Ga₂AlTe₃ [No. 12]; Boltzmann equation in r²SCAN+rVV10 (remark: relaxed again to an a axis 6% shorter than its try's); proportion of κL due to wave-like phonon tunnelling at 300 K (Boltzmann equation, r2SCAN) 0.87 %; ratio of κL in the most conductive direction to that in the least conductive at 300 K (Boltzmann transport, r²SCAN) 10.63; minimum principal component of κph(300 K) from the BTE at the r²SCAN level 0.98 W/m-K; r2SCAN Boltzmann-equation mean phonon linewidth relative to frequency at 300 K 0.86 %
Sr2GaGeP [P21/m], (001) surface; DFT-r2SCAN; surface energy 0.63 J/m²
Ca₂Ni₇P₄ [No. 31]; DFT-r2SCAN; mean imaginary relative permittivity ε″ due to interband transitions in the 800–2500 nm range 37.5; average C_abs/V of a small sphere in water (λ = 700–1350 nm) 6.0 μm² per μm³; average C_abs/V of a small sphere in water (λ = 400–700 nm) 22.6 μm² per μm³
Nb₅Si₄ [No. 92]; r²SCAN, for the best-conducting or the mean polarisation (remark: above a zero of ε1 at 2.19 eV that is too damped to count); energy ħω_pl of the lowest plasma resonance (highest-conductivity or mean polarisation) 20.04 eV
V₂F₇ [No. 15]; r²SCAN+U; cell volume per atom 14.3 Å³ per atom
Ga₂SiTe [No. 115], carriers: electrons; PBEsol, with HSE06's band energies; relative contribution of acoustic phonons to the resistivity for conduction electrons, to the nearest 5 per cent 20 %; m*_DOS (electrons, HSE06 bands) 0.33 m_0; valley factor for n-type carriers 1.0
BaZn [No. 221]; DFT-r2SCAN; magnetic moment per atom 0.00 Bohr magnetons per atom
La₃HfSb₅ [No. 193]; DFT-r2SCAN; bulk modulus 62 GPa